Simulation summary

[DFT-HSE06] LuScB2O6 (R-3, rhombohedral), under uniaxial strain of +0.5% in the [0001] direction: wavenumber of the lowest-lying optical phonon at the Brillouin zone centre (negative if imaginary) = 135.2 1/cm
[WC] BaPdZnGa (Cm, monoclinic): density of states N(E) averaged over approximately E_F ± 0.4 eV = 0.580 states/eV per atom
[LDA (VWN)] Ti3Pt4 (I4/mmm, tetragonal): density of states N(E) averaged over approximately E_F ± 0.2 eV = 0.783 states/eV per atom
[MACE-MPA-0 (machine-learned potential)] Nb2Ni (I4/mcm), +2.4% biaxial strain in the (100) plane: wavenumber of the lowest-lying optical phonon at the Brillouin zone centre (negative if imaginary) = 97.54 1/cm